First-principles data

[PBE] TiAl [Pmmm]: density of states within about 0.4 eV of the Fermi energy = 0.996 states/eV per atom
[MACE-MPA-0+D3(BJ) (machine-learned potential)] Be2Mg2ZnO5 [Imm2]: bulk modulus B_0 = 138 GPa
[PBEsol] monoclinic ordered Sn0.5Si0.5O2 [P2, #3]: average nearest-neighbor distance around Sn (CN = 4) = 1.940 Å
[PBEsol] (010) beta-Ga2Se3 surface [Cc, #9], slab thickness = 5.8 Å: surface energy γ = 0.40 J/m^2
[LDA] monoclinic ordered Sc0.5In0.5N [P2/m, #10], neutral missing In atom (site 1 of 2), relative to the pure elements, supercell of 24 atoms (remark: doubtful: it includes the strain energy of another functional's geometry): energy of formation = 5.00 eV
[PBE] YSc2InN4 [R3m], neutral N vacancy (next to 3 In and 3 Y), 32-atom cell, from the pure elements: energy of formation = 1.86 eV
[revTPSS] monoclinic Ti2HfVO8 [Pm, #6]: magnetic moment = 0.08 μB per atom
[PET-OMAD-S (machine-learned potential)] tetragonal Zn2BVAs4 [I-4, #82] (remark: doubtful: the cell is unstable against strain in DFT): Voigt–Reuss–Hill shear modulus = 16.71 GPa, Young's modulus (Voigt–Reuss–Hill average) = 46.88 GPa, elastic stiffness coefficient c11 = 90.09 GPa, elastic stiffness coefficient c12 = 71.31 GPa, elastic stiffness coefficient c13 = 73.37 GPa, elastic stiffness coefficient c33 = 115.4 GPa
[PET-OMat-S (machine-learned potential)] rhombohedral AgCuBr2 [R3m, #160]: wavenumber of the lowest-lying optical phonon at the Brillouin zone centre (negative if imaginary) = 24.27 1/cm
[PBEsol] (110) tetragonal ordered Mg0.5Zn0.5O surface [P4/mmm, #123], slab thickness = 12.7 Å: electron affinity = 3.23 eV
[PBEsol] TiTa2NbO8 [Imm2], (010) surface, 3.4 Å film (remark: doubtful): magnetic moment = 0.06 μB per atom
[BLYP] orthorhombic ordered TaSi0.5Ge0.5 [Pmm2, #25], neutral missing Ta atom (next to 4 Ge, 2 Si and 6 Ta), simulation box of 32 atoms: density of states within about 0.4 eV of the Fermi energy = 0.524 states/eV per atom